r2SCAN meta-GGA run on ZnCuF4 (space group I4/mcm) (remark: doubtful: it includes the strain energy of another functional's geometry) finished: heat of formation = -2.1 eV atom⁻¹
GGA-PBE run on L11 PtCo (space group R-3m), (11-20) surface, 5.4 Å film finished: electronic DOS in a window of about ±0.2 eV centered on the Fermi energy = 1.313 states/eV per atom, spin polarisation of the electronic states near the Fermi level = -73.96 %, highest spin moment of any atom = 2.027 μB
MS2 run on MgAg6Cl8 (space group I4/mmm) finished: theoretical largest energy gap near the Fermi level = 1.429 eV, theoretical HOMO-LUMO energy gap ΔEHL = 1.429 eV
PET-OMat-S (machine-learned potential) run on (010) CoNiAl2 surface (space group Pmc2_1), d_slab = 14.8 Å finished: surface energy σ = 1.9 J/m²